According to optB88-vdW//rev-vdW-DF2, the CHCH2OH/Ir(111) adsorption system (remark: the same calculation in rev-vdW-DF2 missed its lab check) has a ΔE_form with CH4, H2O and H2 gases as the energy reference of 1.56 eV. At the DFT (LDA) level, wurtzite AlN with Zn on 4.17% of the cation sites and Zr on 4.17% of the cation sites (stress-free, one quasi-random Al44Zn2Zr2N48 cell, uniform polarization reversal through the layered hexagonal structure) (remark: the same calculation in r2SCAN+rVV10 missed its lab check; real films switch at far lower fields) shows an ideal coercive field from the steepest point of the switching energy profile, forward of 24.5 MV/cm and a backward-switching intrinsic Ec, from the steepest gradient of the energy–polarization path of 24.5 MV/cm. At the r2SCAN+rVV10//rev-vdW-DF2 level, the reaction TiI4* + H* → TiI3* + HI* on N/Ti-terminated TiN(100) (remark: this method puts whole depositions too far uphill; an adsorbed state has a lower form, perhaps behind a barrier) shows a reaction energy at infinite separation of the adsorbed species of 0.19 eV. At the r2SCAN + T-matrix level, interstitial Cu in beta-SiC (charge +1) (remark: not checked against measurements; the defect's scattering is probably a little low; a weak resonance can come from the cell's size) shows a resonant frequency of phonon–defect scattering of 4.8 THz. At the rev-vdW-DF2 level, the reaction of RhF6(g) with 3 H2(g) to give Rh(s) and 6 HF(g) (remark: this method missed its lab check, putting depositions too far uphill) shows an electronic energy of reaction of -7.29 eV, a ΔrG at 200 °C, pi = 1 bar for every gas of -8.49 eV, a ΔrG at 300 °C, pi = 1 bar for every gas of -8.82 eV and a ΔrG at 400 °C, pi = 1 bar for every gas of -9.14 eV. At the PBE0-D3(BJ)//ωB97X-D3(BJ) level, the gas-phase dissociative ionization e⁻ + SnH2F2 → SnHF2⁺ + H + 2 e⁻ (remark: not checked against measurements) shows a thermochemical onset at 0 K of 11.92 eV. According to HSE06 (relaxed in HSE06), interstitial O in amorphous InGaZnO4 (cooling rate of 3 × 10¹² K/s) (at a site where it rests at charge 0 as a peroxide ion, with O bonded to Ga at 1.89 Å, Zn at 2.01 Å, Ga at 2.27 Å, and O bonded to Ga at 1.96 Å, Zn at 2.26 Å, Fermi level at the conduction band minimum, against ½O2) (remark: a learned potential made the glass; not checked against measurements, and a related check on crystals missed; one site in one model) has a formation energy of the defect in the 0 charge state of 1.21 eV, a formation energy of the defect in the -1 charge state of 0.18 eV and a formation energy of the defect in the -2 charge state of -0.79 eV. According to DFT-HSE06, the vacancy–vacancy complex (V_Si–V_Si) in diamond cubic Si (space group Fd-3m, no. 227) (charge +1, spin 1/2, about C2h symmetry, nucleus: Si with 4 Si at 2.35 to 2.37 Å, 5.91 Å from the atom with the most spin, mean of 4 alike) (remark: the ground state is unsure; not the lowest state that a search found) has a net unpaired spin inside the atomic Voronoi polyhedron of 0.009 electrons, a s-orbital spin population in the atom's PAW sphere of 0.001 electrons and a p-orbital spin population in the atom's PAW sphere of 0.003 electrons. According to optB88-vdW//rev-vdW-DF2, Co3O4 (space group Fd-3m) (remark: not checked against measurements; open d shells are described poorly without a U) has a formation energy per atom of -1.27 eV/atom. Experiment gives it a formation enthalpy of -891 kJ/mol. At the ωB97M-V//r2SCAN+rVV10 level, the reaction HfH2* + F* + H2(g) → HfH3* + HF(g) at a top Hf atom (originally bonded to 5 F and 1 O) on a-HfO2 with 6.7 F/nm² (1.19 nm² cell) (remark: not checked against measurements; one patch of a glass that a learned potential made; the surface is metastable, as it has a lower form) shows a reaction energy ΔE for taking up the ligand of 2.04 eV. According to rev-vdW-DF2//r2SCAN+rVV10, Hf(NEtMe)4 adsorbed on bare Cu2O(111) (coverage 0.81 per nm², intact) (remark: not checked against measurements) has a ΔE_ads (negative means binding) of -3.08 eV. According to r2SCAN+rVV10, the reaction MoOCl4 → MoOCl3* + Cl* at a full inhibitor layer of butanal (bound by butanal → C4H7O* + ½ H2; 5.9 per nm²) on Mo(110) (clean surface) (1.54 nm² cell) (remark: an unconfirmed saddle; the inhibitors move aside, over an unknown barrier) has a transition-state Bader charge of the reacting Cl atom of -0.66 e.